DFT results

According to GGA-PBEsol, the (10-10) K$_{4}$ZnSb$_{2}$ surface (space group R-3m) (t$_{film}$ = 5.1 Å) has a specific surface energy of 0.27 J m-2.

According to GGA-PBEsol, a neutral Ir-site vacancy in Nb$_{7}$Ir$_{6}$ (space group R-3m) (52 atoms per supercell) has an average DOS within approximately ±0.4 eV of the Fermi level of 0.860 states/eV per atom.

At the r2SCAN+SOC level, the (101) surface of Ti3Ru2Cu (space group P4/mmm) (8.7 Å film) shows a specific surface energy of 2.69 J m-2.

At the r2SCAN+D3(BJ) level, Pd2ZnIn (space group Fm-3m) shows a V/N of 15.5 A^3/atom.